crystal, functional, shortest film–substrate distance [angstrom], interfacial dipole energy [eV]
SnO2(100) [P42/mnm] covered by Hf3Si2(100) [P4/mbm], r2SCAN+rVV10, 1.79, -2.04